{"compound": "SiH3Cl(ads) → SiH3(ads) + Cl(ads) over Cl-precovered (8.5 per nm²) Co/Si-terminated CoSi(100)", "system": "1.17 nm² surface supercell", "method": "rev-vdW-DF2", "remark": "this method missed its lab check on clean surfaces' barriers; the surface itself rearranges; the layer rearranges into a higher form than its reference, and a lower one may exist; the saddle has no imaginary mode on a rigid slab", "E_a,rev (from separately adsorbed products) [eV]": 1.93}
{"compound": "Si", "space_group": "Fd-3m", "system": "Ga interstitial at the perfect 60° dislocation, Burgers vector 1/2⟨110⟩, line along ⟨110⟩, glide plane (111), core structure: glide set, with a 5/7 ring and its core atoms paired along the line, one defect per 15.4 Å of line", "method": "HSE06 on r2SCAN geometries", "remark": "the same calculation in r2SCAN missed its lab check", "dislocation binding energy for a Fermi level 0.23 eV above the valence band maximum, positive if attractive [eV]": 1.83, "dislocation binding energy for a Fermi level 0.73 eV above the valence band maximum, positive if attractive [eV]": 1.83}
{"compound": "(101) surface of α-cristobalite SiO2 with 4.9 Q³ silanols/nm²", "system": "band of the N-Si stretch of SiH bonded to two N and O (mixed with the symmetric N-C stretch of CH3 bonded to N; one mode per cell) at the reacting site after the step Hf-O-H* + SiH(NMe2)3 → Hf-O-SiH(NMe2)2* + HNMe2 (earlier: HfCl4 binds at O-H and loses Cl as HCl, then H2O replaces the grafted group's Cl with OH, releasing HCl (three times)), 1.6 nm² supercell", "method": "rev-vdW-DF2", "remark": "not checked against measurements; the product may have lower forms", "out-of-plane IR intensity per cell [km/mol]": 2.2}
{"compound": "hydroxylated α-Al2O3(0001), with 15.3 bridging OH per nm²", "system": "F atom (in F4W; bonded to W; one of 4 alike) of the adsorbed product of the step O-H* + O-WF5* → (O)2WF4* + HF (earlier: WF6 binds at O-H and loses F as HF), coverage 0.73 per nm²", "method": "r2SCAN on r2SCAN+rVV10 geometries", "remark": "the product may have lower forms", "atoms-in-molecules (AIM) charge on F in the ground state [e]": -0.62, "net Bader charge of the core-ionized fluorine atom, core-hole charge included [e]": 0.04, "adsorbate Bader electron gain in the core-hole state (overstates charge transfer)": 0.33, "spread of initial-state F 1s binding-energy shifts over like sites (maximum minus minimum) [eV]": 0.20}
{"compound": "HfZrO4", "space_group": "Pc", "system": "defect pair of carbon replacing oxygen and scandium replacing hafnium, polar orthorhombic phase, alternating Hf/Zr (001) layers, charge state +1, O site coordinated by 2 Hf (2.04–2.13 Å) and 1 Zr (2.17 Å)", "method": "r²SCAN", "remark": "such values missed their lab check; the ground state's spin is unsure", "initial-state ΔBE(O 1s) vs. defect-free crystal (single atom at r = 6.0 Å from defect center) [eV]": 0.30}
{"compound": "4H-SiC", "space_group": "P63mc", "system": "P on C's site next to interstitial C, on the hexagonal site of C, net spin 1 μB at charge 0 and 0 μB at charge -1", "method": "HSE06", "remark": "such values missed their lab check", "free-to-bound emission linewidth at 0 K (electron capture in charge state 0) [eV]": 0.36, "emission FWHM at 0 K for hole capture in charge state -1 [eV]": 0.41}
{"compound": "amorphous oxide with a metal composition of In:Ga:Zn = 2:1:1", "system": "O atom (bonded to 1 In and 2 Ga at 1.80 to 2.20 Å), no defects, quench #8", "method": "r2SCAN with semicore states", "remark": "such values missed their lab check; a learned potential made the glass; the sign means little, as η is near 1", "¹⁷O quadrupolar coupling constant C_Q [MHz]": 4.78}
{"compound": "O-site vacancy in amorphous quaternary In–Ga–Zn–O, In:Ga:Zn = 3:1:1", "system": "realization no. 6 of the 168-atom cell", "method": "r2SCAN + transition-state theory", "remark": "a learned potential made the glass; not checked against measurements", "log D (base 10, D in cm²/s) for the +2 charge state at 200 °C": -15.9, "log D (base 10, D in cm²/s) for the +2 charge state at 300 °C": -13.4}
{"compound": "dangling bond on a germanium atom with two Ge and one O nearest neighbors, in the vicinity of the Al2O3/Ge(001) interface", "system": "0.3 Å into the Ge from interface 2, the lower (001) face of Ge against Al2O3, total charge 0, reaction: Ge-H + HF → Ge-F + H2", "method": "HISS + transition-state theory with a kT/h prefactor", "remark": "one path at one site in one model; the products have a lower arrangement; not checked against measurements", "log10 k_r (s⁻¹, ZPE-corrected, T = 125 °C)": 4.3, "log10 k_r (s⁻¹, ZPE-corrected, T = 400 °C)": 8.1}
{"compound": "Ir(111) surface with a 1/4 ML (2×2) oxygen overlayer in fcc hollow sites", "system": "surface O atom (bonded to C of the adsorbate; 2.3 Å above the adsorbate-free surface's top heavy atom) beside reacted Cr(CO)6 (split into C4CrO4 (on Ir), CO2 (with O from the slab, with no bond to the surface) and CO (on Ir)), coverage = 0.98/nm2", "method": "r2SCAN+rVV10", "remark": "other products may be lower", "substrate–adsorbate bond distance d(O–C) [Å]": 1.16}
{"compound": "tetragonal GeO2", "system": "defect pair of nitrogen replacing oxygen and silicon replacing germanium, defect charge 0, electron spin 1/2, point symmetry close to C_2v", "method": "r2SCAN on HSE06 geometries", "total net spin on germanium atoms [electrons]": -0.02, "total net spin on nitrogen atoms [electrons]": 0.87, "total net spin on oxygen atoms [electrons]": 0.15, "total net spin on silicon atoms [electrons]": -0.01}
{"compound": "porous organosilicate glass (SiCOH) with a CH3:Si ratio of 2:3 (Si27C18O45H54 model)", "system": "one NO molecule, at the bottleneck in one periodic cell, closest contact 2.86 Å between N of the gas and H of the glass, opening centred 2.99 Å from the nearest atom of the undisturbed structure", "method": "r2SCAN on r2SCAN+rVV10 geometries", "remark": "not checked against measurements; the glass is a bond-switching model; the search can miss sites where the gas takes an electron or reacts; a lower path may be missing; the top is approximate, as no saddle converged", "energy barrier for permeation from the gas phase to the highest saddle point on the most favourable path through the glass [eV]": -0.04, "energy barrier for diffusion along the easiest path through the glass (highest point minus lowest-energy site) [eV]": 0.06}
{"compound": "amorphous oxide with a metal composition of In:Ga:Zn = 10:1:1", "system": "O atom (bonded to 3 In and 1 Zn; 2.80 Å from the defect) at an O vacancy holding one H (charge -1; as H on metal; the missing O was bonded to 4 In; nearest metals In at 2.0 Å, In at 2.5 Å, In at 2.5 Å, Ga at 2.7 Å and In at 3.2 Å)", "method": "r²SCAN", "remark": "such values missed their lab check; a learned potential made the glass; it may ionize in a larger cell; metals trap two of the electrons, and in HSE06 such forms are almost never as stable as charge +1; includes a lasting rearrangement of the glass", "¹⁷O quadrupolar coupling constant C_Q [MHz]": -2.87, "asymmetry η_Q of the quadrupole coupling tensor": 0.79}
{"compound": "bare (-111)-oriented monoclinic ZrO2 surface", "system": "ordered monolayer of the alcohol C10H5F17O (R-OH → RO* + H*, R = 1H,1H,2H,2H-perfluorodecyl, H* on a surface anion)", "method": "BEEF-vdW on rev-vdW-DF2 geometries", "remark": "this kind of calculation missed its lab check; at one density or more, protons moved, so the layer isn't quite the equation's product", "grafting density σ with the lower energy per molecule (tested at 2.25 and 3.38) [molecules/nm²]": 2.25}
{"compound": "Mo3Si", "space_group": "Pm-3n", "system": "randomly distributed O interstitials, concentration of 12.0 per 100 host sites", "method": "PBEsol", "remark": "the interstitials may not be on their most stable site", "root mean square deviation (RMSD) of atomic positions from the lattice sites [Å]": 0.22, "greatest principal strain in any simulation cell with respect to the perfect crystal of equal volume, uncertain by ≤2 points [%]": 1.4, "mean number of silicon neighbours around an interstitial": 1, "mean number of molybdenum neighbours around an interstitial": 3.5}
{"compound": "reaction NiCp(NO)(g) + 1/2 Si2Cl6(g) + 9/2 H2(g) → NiSi(s) + CpH(g) + 3 HCl(g) + NH3(g) + H2O(g)", "method": "CCSD(T) with measured sublimation enthalpies and rev-vdW-DF2's formation energy of the solid", "change in enthalpy on reaction, ΔH, at 298 K [eV]": -2.12}
{"compound": "Pb-substituted 3C-SiC (F-43m) at a doping level of 1.5×10²¹ atoms/cm³ (3.12% of Si lattice positions)", "system": "neutral dopants in a periodic supercell, undoped r2SCAN lattice parameters, without SOC", "method": "TASK on r2SCAN geometries", "remark": "the same calculation in HSE06 missed its lab check", "calculated change in the gap between the host-like VBM and CBM on doping [eV]": 0.016}
{"compound": "gaseous ZrH(iPr)3", "system": "name: hydridotriisopropylzirconium", "method": "G0W0@ωB97X-D3(BJ)//ωB97X-D3(BJ)", "remark": "not checked against measurements", "negative of the energy of occupied level 1 relative to vacuum, counted from the highest, degenerate levels grouped [eV]": 8.0, "negative of the energy of occupied level 2 relative to vacuum, counted from the highest, degenerate levels grouped [eV]": 8.4, "negative of the energy of occupied level 3 relative to vacuum, counted from the highest, degenerate levels grouped [eV]": 9.1, "negative of the energy of occupied level 4 relative to vacuum, counted from the highest, degenerate levels grouped [eV]": 11.8, "negative of the energy of occupied level 5 relative to vacuum, counted from the highest, degenerate levels grouped [eV]": 12.1, "negative of the energy of occupied level 6 relative to vacuum, counted from the highest, degenerate levels grouped [eV]": 12.4}
{"compound": "substitutional Ag at a lattice site 1.7 Å below the ferromagnetic Ni(100) surface", "method": "rev-vdW-DF2", "remark": "this method missed its lab check on pure metals", "substitution energy of Ag for Ni relative to solid Ag and ferromagnetic bulk Ni [eV]": 1.21, "energy change on moving the impurity to this site from an equivalent site 5.2 Å below the surface [eV]": 0.11}
{"compound": "F/Rh(100) with 20.9 F atoms nm⁻² adsorbed on the originally clean surface", "system": "surface unit cell of 1.15 nm²", "method": "r2SCAN+rVV10", "remark": "a rebuilt layer, which a real surface needn't reach; its electronic state is in doubt; r2SCAN+rVV10's magnetism here may be an artefact", "⟨q_Bader⟩, added F, CN_Rh = 2 [e]": -0.55, "mean length of the F-Rh bonds formed by added F with Rh coordination number 2 [Å]": 2.020}
{"compound": "Ta2C", "space_group": "P-3m1", "system": "bismuth replacing carbon", "method": "RPBE on r2SCAN geometries", "remark": "not checked against measurements", "Bi impurity formation energy, referenced to bulk Bi and diamond [eV]": 10.92}
{"compound": "cubic In2O3", "system": "strontium replacing indium, In(S6) site, q = -1", "method": "PBEsol (partly with r2SCAN force constants) + T-matrix", "remark": "not checked against measurements; the defect's scattering is probably a little low; a charged defect's resonance can depend on the cell's size", "frequency of the lowest phonon-scattering resonance, sharp or broad, determined from scattering phase shifts [THz]": 1.9}
{"compound": "TS of Ti-O bond scission in Ti(OH)2F-OTi(OH)3 (TiO2 cluster model) via acid hydrolysis by H3O⁺ in aqueous solution", "system": "3 further explicit waters, etchant at 1 mol/L, hydrolysis; at this point: Ti-O breaks", "method": "B3LYP-D4/C-PCM", "r(Ti–O_leaving) [Å]": 3.059, "modulus of the imaginary frequency ω_i [cm⁻¹]": 56}
{"compound": "amorphous In-Zn oxide (In:Zn = 2:1)", "system": "O atom (bonded to 3 In and 1 Zn; to 2 In and 1 Zn without the defect; 3.00 Å from the defect) at an O vacancy holding one H (charge -1; as H on metal; the missing O was bonded to 3 In; nearest metals In at 1.9 Å, In at 2.0 Å, In at 2.7 Å, Zn at 3.0 Å and Zn at 3.1 Å)", "method": "r²SCAN", "remark": "not checked against measurements; a learned potential made the glass; it may ionize in a larger cell; metals trap two of the electrons, and in HSE06 such forms are almost never as stable as charge +1; without the cell's charged background, about 0.2 eV higher per unit of positive charge; with the core hole its sign may differ", "initial-state O 1s core-level binding energy shift relative to the O average in the defect-free film [eV]": 0.06, "initial-state O 1s core-level shift (CLS) from the same atom's binding energy in the pristine structure [eV]": 0.15}
{"compound": "amorphous-phase HfOF2", "system": "reaction Hf(NMe2)3* + F* + Ga(NMe2)3(g) → Hf(NMe2)4* + GaF(NMe2)2(g) at a top Hf atom (originally bonded to 6 F), surface unit cell of 1.39 nm²", "method": "rev-vdW-DF2//r2SCAN+rVV10", "remark": "not checked against measurements; one site of one small amorphous model", "ΔE_uptake of the ligand [eV]": 0.81}
{"compound": "a-InZnO (In:Zn = 1:3)", "system": "O atom (bonded to 3 In and 1 Zn at 2.07 to 2.26 Å), no defects, quench #6", "method": "LAK on r2SCAN geometries", "remark": "such values missed their lab check; a learned potential made the glass", "¹⁷O quadrupolar coupling constant C_Q [MHz]": -2.14}
{"compound": "monoclinic (P21/c) HfO2 with Sn on 6.25% of the cation sites", "system": "clamped to the polar phase's (001) plane at +2% biaxial strain, in its own lowest orientation, one quasi-random Hf30Sn2O64 cell", "method": "PBEsol", "remark": "not checked against measurements", "film energy relative to the polar orthorhombic phase (Pca2_1) film [meV per formula unit]": -85.5}
{"compound": "pristine Ta(110)", "system": "ordered monolayer of the sulfonic acid C12H26O3S (R-SO3H → RSO3* + ½ H2, R = dodecyl), molecules packed at 4.35 per nm², 1 to a cell", "method": "rev-vdW-DF2", "remark": "this kind of calculation missed its lab check; such changes were mostly too negative; its size may be too small, as electrons can leak through the layer", "overlayer-induced change in work function ΔW [eV]": -3.47}
{"compound": "N dangling bond (backed by two Si) with O in place of the N near the interface of SiO2 on Si3N4", "system": "0.4 Å from interface 1 on the amorphous Si3N4 side", "method": "r²SCAN", "remark": "one site in one model; shallow levels aren't counted", "thermodynamically stable charge state for all Fermi levels in the gap of amorphous Si3N4 [e]": 0.00}
{"compound": "GaN", "system": "defect pair of manganese replacing gallium and the nitrogen self-interstitial, charge +1, spin 2, about Cs symmetry, nucleus: Mn with 5 N at 1.83 to 2.03 Å, part of the defect and with the most spin", "method": "DD-PBE0 on HSE06 geometries", "remark": "transition-metal guests' couplings missed their lab check; a state with opposed spins is lower; not HSE06's ground state; the orbital term is left out, and may be large", "A_iso(⁵⁵Mn) [MHz]": -73.2, "axial hyperfine constant b(⁵⁵Mn) (A∥ = A_iso + 2b) [MHz]": -18.9}
{"compound": "a-InZnO (In:Zn = 1:2)", "system": "O atom (bonded to 1 In and 3 Zn; 3.99 Å from the defect) at an O vacancy holding two H (charge +2; as one H on metal and a hydroxyl; the missing O was bonded to 2 In and 2 Zn; nearest metals In at 2.1 Å, Zn at 2.1 Å, Zn at 2.4 Å, In at 2.8 Å and Zn at 3.0 Å)", "method": "LAK on r2SCAN geometries", "remark": "such values missed their lab check; a learned potential made the glass", "¹⁷O quadrupolar coupling constant C_Q [MHz]": -2.02}
{"compound": "Cu", "space_group": "Fm-3m", "system": "Mn_Cu + B_i defect complex, 108-site cell, d_pair = 2.06 Å, 4 host neighbors in common, CN(B–Cu) = 5", "method": "RPBE on rescaled r2SCAN geometries", "remark": "not checked against measurements; the lone B has another site of nearly the same energy", "binding energy of the complex (positive if association is favoured) [eV]": 0.119}